DFT results

Calculations on tetragonal Al2SiSe (space group I-42d) with HSE06 hybrid DFT yield a calculated least direct gap of 1.95 eV and a calculated band gap with spin-orbit coupling of 1.76 eV.

With HSE06 hybrid DFT, we obtain for orthorhombic Tl2LaAgTe3 (space group Cmcm) a calculated least direct gap of 1.36 eV.